1. amorphous oxide of Ga and Zn in the atomic ratio 5:1, Ga atom (bonded to 6 O; 3.63 Å from the defect) at an O vacancy with two H 2.7 and 4.2 Å away (charge +2; as one H on metal and a hydroxyl; the missing O was bonded to 3 Ga; the metals nearest to the vacant site are Ga at 2.0 Å, Ga at 2.1 Å, Ga at 2.4 Å, Ga at 2.8 Å and Ga at 3.4 Å): DFT (r2SCAN) (remark: not checked against measurements; a learned potential made the glass; without the cell's charged background, about 0.2 eV higher per unit of positive charge; with the core hole its sign may differ) initial-state Ga 1s core-level binding energy shift relative to the Ga average in the defect-free film -0.58 eV, initial-state ΔBE(Ga 1s) vs. the same atom without the defect -0.24 eV